Calculated properties

compound	symmetry	system	theory	remark	defect formation enthalpy ΔH_f [eV]
Ag3In7Sn2	P3m1	neutral Sn-on-In antisite (Sn_In) (site 2 of 7), 36-atom cell, from the pure elements	HSE06 hybrid DFT	doubtful: it includes the strain energy of another functional's geometry	0.20
Cu11Ga3	Pm	neutral Ga monovacancy (V_Ga) (site 2 of 2), 28-atom cell, Ga-rich	SevenNet-l3i5 (machine-learned potential)	-	1.64
La2Ni4AlP3	P-4m2	neutral P monovacancy (V_P) (4-fold site), 30-atom cell, from the pure elements	HSE06 hybrid DFT	doubtful: it includes the strain energy of another functional's geometry	3.53
Y3PtAuAgIn3	P3	neutral Ag-on-In antisite (Ag_In), 27-atom cell, from the pure elements	optPBE-vdW	doubtful: it includes the strain energy of another functional's geometry	0.37
TiP2S6	R3	neutral Ti monovacancy (V_Ti), 36-atom cell, from the pure elements	HSE06+D3(BJ)	doubtful: it includes the strain energy of another functional's geometry	9.42
Au3InSbBi	P21/m	neutral Sb monovacancy (V_Sb), 24-atom cell, from the pure elements	HSE06 hybrid DFT	doubtful: it includes the strain energy of another functional's geometry	0.30
Mo4SSeTe6	Cm	neutral Te vacancy (site 5 of 6), 24-atom cell, from the pure elements	PET-OMat-S (machine-learned potential)	doubtful: it includes the strain energy of another functional's geometry	2.50
Hf3Au2CuAl3	P31m	neutral Al monovacancy (V_Al), 27-atom cell, from the pure elements	r2SCAN meta-GGA	-	2.40
In3Ga4AsSb6	P1	neutral As-on-Ga antisite (site 1 of 4), 28-atom cell, from the pure elements	DFT (PBEsol)	-	1.31
Ni3InSn2	P6/mmm	neutral In vacancy, 36-atom cell, from the pure elements	r2SCAN+SOC	-	2.41
Cs2SrMgBi2	P-4m2	neutral Bi interstitial, 24-atom cell, from the pure elements	DFT (PBEsol)	-	0.77
stishovite (silica)	-	neutral Si monovacancy (V_Si), 24-atom cell, O-rich	r2SCAN meta-GGA	doubtful	6.23